Al2SeS (R3m) was studied in PET-OMat-S+D3(BJ) (machine-learned potential) (remark: without LO-TO splitting), where its top zone-centre optical mode equals 473 1/cm.
Within r2SCAN+SOC, Au$_{2}$GaSn$_{2}$ (Cmc2$_{1}$) (ε_[010] = +2.4%, uniaxial) is found to have an atomic volume of 24.0 Å3/atom.
Within GGA-PBEsol, LaAg$_{3}$O$_{4}$ (Pm-3n) (remark: without LO-TO splitting) is found to have a top zone-centre optical mode of 456 1/cm.
Sb2O3 (P63mc) (at 8 GPa) was studied in MS-B86bl, where its hole conductivity effective mass (directional harmonic mean) equals 0.772 m0.